DFT results

Formula, System, Functional, Remark, Result
otherwise hydrogen-terminated Si(001) 2x1 surface with rebonded SB-type steps, "reaction PH3(g) → PH2* + H* (dissociative adsorption) at the two atoms of the upper terrace's last dimer (bare Si and bare Si), 4.73 nm² cell", transition-state theory on RPBE//r2SCAN+rVV10, r2SCAN+rVV10 missed its lab check on barriers, log10 of the rate coefficient in s⁻¹ for crossing the barrier out of the adsorbed state at 800 °C 10.5; log10 of the rate coefficient in s⁻¹ for crossing the barrier out of the adsorbed state at 1000 °C 10.8
zinc blende GaN with Zn on 8.33% of the cation sites and Nb on 4.17% of the cation sites, "stress-free, one quasi-random Ga42Zn4Nb2N48 cell", DFT-LDA, not checked against measurements, lattice parameter a 4.479 Å